Simulation summary

When Mn diffusing interstitially in trigonal Nb2N (diniobium nitride) (P-31m) is calculated with r²SCAN, the Bader charge on Mn in the most stable configuration is -1.01 e, the Mn magnetic moment in the lowest-energy configuration is 0 Bohr magnetons, the ΔV_rel (ground state) is 14.2 Å³, the shortest Mn–N interatomic distance in the most stable configuration is 2.15 Å and the shortest Mn–Nb interatomic distance in the most stable configuration is 2.33 Å.
We ran r²SCAN on Mn interstitial in hydrogenated amorphous silicon carbonitride (a-SiCN:H, 39 at.% H) (charge 0, mean over cells) (remark: the glass is a bond-switching model) and found that its Bader charge of Mn at the migration saddle point is 0.91 e, its total magnetization at the diffusion saddle point is 5 Bohr magnetons, its first-neighbor distance of Mn at the saddle point for migration is 1.74 Å and its host strain energy at the saddle point of the hop is 4.16 eV.
We ran r²SCAN on vacancy-assisted Mn migration in hexagonal NbN (niobium nitride) (P-6m2) (on Nb's site, paired with a vacancy of Nb) and found that its Bader charge on Mn in the most stable configuration is 1.07 e, its Mn magnetic moment in the lowest-energy configuration is 3.61 Bohr magnetons, its ΔV_rel (ground state) is -6.6 Å³, its shortest Mn–N interatomic distance in the most stable configuration is 2.25 Å and its shortest Mn–Nb interatomic distance in the most stable configuration is 2.81 Å.
When vacancy-assisted Mn migration in trigonal Al3Ni2 (P-3m1) (on Al's site, paired with a vacancy of Al) is calculated with r²SCAN, the Bader atomic charge of manganese in the transition-state configuration is 0.51 e, the magnetic moment of Mn at the transition state is 3.79 Bohr magnetons, the relaxation volume ΔV_rel at the transition state is -1.0 Å³, the closest Mn-Ni contact in the saddle-point configuration is 2.47 Å and the closest Mn-Al contact in the saddle-point configuration is 2.71 Å.
When the Mn interstitial (Mn_i) in cubic W (tungsten) (Pm-3n) is calculated with r²SCAN, the Bader charge on Mn is -0.49 e, the μ(Mn) is 0 Bohr magnetons, the V_rel is 15.5 Å³ and the minimum Mn-W distance is 2.22 Å.
When Mn on P's site in MoP (P-6m2) is calculated with r²SCAN, the Bader charge on Mn is 0.32 e, the μ(Mn) is 3.37 Bohr magnetons, the V_rel is 3.3 Å³, the minimum Mn-Mo distance is 2.54 Å and the minimum Mn-P distance is 3.11 Å.
We ran r²SCAN on interstitial Mn in TiSi (Pnma) and found that its Bader charge on Mn is -0.74 e, its μ(Mn) is 0 Bohr magnetons, its V_rel is 15.1 Å³, its minimum Mn-Ti distance is 2.26 Å and its minimum Mn-Si distance is 2.28 Å.
When an extra Mn atom in amorphous fluorosilicate glass (SiOF) with 7% F (charge 0, mean over cells) is calculated with r²SCAN (remark: the glass is a bond-switching model), the Bader charge of Mn in the initial-state minimum before the hop is 1.25 e, the net spin moment at the start of migration is 5 Bohr magnetons, the nearest-neighbour distance of Mn in the initial state of migration is 1.84 Å and the glass strain energy at the initial minimum of the migration path is 7.61 eV.
When a Mn atom (in C5H5Mn; bonded to 5 C, and to Si of the surface) of the adsorbed product of the step Si-H* + MnCp2 → Si-Mn(C5H5)* + CpH on Si(100)-(2×1), with one H on each dimer atom (coverage 0.85 per nm²) is calculated with r²SCAN on r²SCAN+rVV10 geometries (remark: the product may have lower forms; less sure, as electrons probably drifted into a level that the hole pulls down), the Bader charge of Mn with the core hole (hole charge included) is 0.90 e, the on-site spin magnetic moment μs of Mn (XPS final state, with core hole) is 3.40 Bohr magnetons and the gain in QTAIM electron population of the adsorbate due to the core hole (exaggerates the charge transfer) is 0.68.